Computed values

- bare (0001)-oriented α-Al2O3 substrate, ordered monolayer of the phosphonic acid C11H25O4P (R-PO(OH)2 → RPO3H* + H*, R = 11-hydroxyundecyl, H* on a surface anion), areal density 5.11 nm⁻², 1-molecule supercell: rev-vdW-DF2 (remark: this kind of calculation missed its lab check; protons moved, so the layer isn't quite the equation's product; includes a rearrangement of the surface) adlayer thickness from the outermost atom of the uncoated surface to that of the adsorbates, disregarding hydrogen 15.7 Å